Simulation summary

At the DFT (LDA) level, HfZrSi2O8 (space group I-4m2) (under biaxial strain of +1.5% in the (001) plane) shows a calculated minimum direct energy gap of 5.052 eV. At the HSE06@PBE level, AgInAsCl (space group P3m1) (under biaxial strain of +1% in the (0001) plane) shows a calculated minimum direct energy gap of 0.992 eV. According to PBE0, Hf3SnO8 (space group Amm2) (cell parameters taken from Hf3TiO8) has a calculated minimum direct energy gap of 5.697 eV. At the GW (G0W0@PBE) level, HfZrO4 (space group P-4m2) shows a calculated minimum direct energy gap of 6.017 eV.